Calculated properties

* 3C-carborundum in F4̄3m, K incorporated on the C sublattice (K_C), charge state +3, free-carrier scattering neglected: r²SCAN + T-matrix and Boltzmann transport (remark: this method missed its lab check on dopants that give free carriers; the defect's scattering is probably a little low; may not be converged in the phonon mesh) lattice thermal conductivity at 300 K for a defect concentration of 1 × 10¹⁷ cm⁻³ 503 W/(m·K), kL (300 K, defect conc. 1e18 cm⁻³) 489 W/(m·K), lattice thermal conductivity (LTC) with 1 × 10^19 defects/cm^3 at T = 300 K 403 W/(m·K), 300 K lattice thermal conductivity at a defect density of 1E20 cm-3 206 W/(m·K)
* ZnInGaO₄ (IGZO) in R3m, Na incorporated on the Zn sublattice (Na_Zn), ordered approximant, 1e20 defects/cc, each with charge -1, excl. free-carrier scattering, directional avg.: HSE06 (partly with r²SCAN force constants) + T-matrix and Boltzmann transport (remark: the same calculation in r2SCAN missed its lab check on dopants that give free carriers; the change in the bonds probably reaches beyond the atoms calculated; the real, disordered material conducts heat much less well) κ_lat at 300 K with the defects modeled as pure mass disorder 24.2 W/(m·K)
* wurtzite aluminium nitride, Ru incorporated on the Al sublattice (Ru_Al), [defect] = 1×10²⁰ cm⁻³, q = +1, ignoring scattering from mobile carriers: HSE06 (partly with r²SCAN force constants) + T-matrix and Boltzmann transport (remark: the same calculation in r2SCAN missed its lab check on dopants that give free carriers; the defect's scattering is probably a little low; from a small supercell, whose images affect the defect strongly) phonon thermal conductivity normal to the c-axis at 300 K 132 W/(m·K), lattice contribution to the thermal conductivity in the c direction at 300 K 130 W/(m·K)